| Compound | Space group | Case | Theory | Mean Fermi velocity [×10⁵ m/s] |
|---|---|---|---|---|
| YPdPb | P-62m | r2SCAN structure | PBEsol | 4.88 |